Computed values

* MgTl2SiTeSe3 (Cm): r2SCAN mean interatomic distance between tellurium and its 2 nearest neighbouring atoms 2.691 Å, mean interatomic distance between selenium and its 2 nearest neighbouring atoms 2.446 Å